DFT-PBEsol run on MgSc6Sn (space group P-6m2) finished: compression modulus = 62 GPa
PET-MAD-S 1.6 (machine-learned potential) run on Cu2HgGeS3Te (space group Cm) finished: compression modulus = 63 GPa
MACE-MPA-0 (machine-learned potential) run on SrMg2Au4Al (space group R-3m) finished: compression modulus = 53 GPa
Stillinger-Weber (force field) run on CdZn3Se4 (space group I-42m) finished: compression modulus = 64 GPa
SevenNet-l3i5 (machine-learned potential) run on TaV3Mo2Os2 (space group Pn-3m) finished: compression modulus = 245 GPa
MACE-MPA-0 (machine-learned potential) run on TiSi3O8 (space group Immm) finished: compression modulus = 257 GPa
MACE-MPA-0+D3(BJ) (machine-learned potential) run on AgGaP2Se5S (space group P1) finished: compression modulus = 35 GPa
DFT-PBEsol run on Mg2HgZnSeS3 (space group Cm) finished: compression modulus = 60 GPa
DFT-PBEsol run on Sc2CuGe2 (space group C2/m) finished: compression modulus = 108 GPa
MEAM (force field) run on Ti2NiAl (space group I4/mmm) finished: compression modulus = 150 GPa
PET-MAD-S 1.6 (machine-learned potential) run on Ca4Ru4B3C (space group I4mm) finished: compression modulus = 42 GPa
PET-OMAD-S (machine-learned potential) run on HfZrTi2As2 (space group I4mm) finished: compression modulus = 130 GPa
rVV10 run on Te5S (space group P1) finished: compression modulus = 25 GPa
PET-OMat-S (machine-learned potential) run on Hf5C4N (space group I4/m) finished: compression modulus = 242 GPa
PET-OMAD-S (machine-learned potential) run on YScPd2 (space group Immm) finished: compression modulus = 100 GPa
MACE-MPA-0 (machine-learned potential) run on Tl4ZrTe4 (space group C2/m) (remark: doubtful: it relaxed to a cell whose proportions differ from the given one's by over 8%) finished: compression modulus = 13 GPa
DFT-PBEsol run on RbKN6 (space group I422) finished: compression modulus = 21 GPa
DFT-PBEsol run on Cs2GeCl5I (space group I4mm) finished: compression modulus = 12 GPa
PET-OMAD-S (machine-learned potential) run on HfZr4CN4 (space group Imm2) finished: compression modulus = 234 GPa
PET-OMAD-S (machine-learned potential) run on HgAl2Te2Se2 (space group P1) finished: compression modulus = 31 GPa
DFT-PBEsol run on BeZnTeS (space group Cm) finished: compression modulus = 67 GPa
DFT-PBEsol run on Sc6Bi3Te2S (space group C2/m) finished: compression modulus = 71 GPa
r²SCAN+rVV10 run on YGaI4 (space group C2/m) finished: compression modulus = 13 GPa
PET-MAD-S 1.6 (machine-learned potential) run on Sr3Ca3SnSi2 (space group P-62c) finished: compression modulus = 36 GPa